tetragonal lanthanum rhodium silicide (LaRhSi3) [No. 107] by DFT-r2SCAN (remark: without LO-TO splitting) => highest zone-center phonon 360 cm⁻¹
trigonal tantalum tungsten zirconium selenide (Ta2WZrSe8) [No. 156] by r2SCAN+rVV10 => formation energy -0.92 eV per atom